Crystal; Theory; Remark; Result
cubic MgPd(100) with a cubic Ta₃Al₂C(100) overlayer; r2SCAN+rVV10; -; "work of separation 4.45 J/m²; shortest distance across 2.09 Å; contact potential -0.263 eV"
Ir(111) on top of Sr-terminated SrHfO₃(101) (orthorhombic perovskite structure); r2SCAN+rVV10; this method failed a lab check: a work of adhesion's change between two substrates; "work of separation 1.02 J/m²; work of adhesion (at most twice the metal's surface energy) 1.02 J/m²; contact angle 130 degrees"